Computed values

r²SCAN+rVV10 run on α-cristobalite SiO2(101) with 4.9 single silanols per nm², etch step (*CH2)SiF3 + HCl(g) → *CH3 + SiClF3(g) (HCl breaking the last Si-C back bond), 1.63 nm² cell finished: C–H distance of the newly created bond at the product geometry = 1.09 Å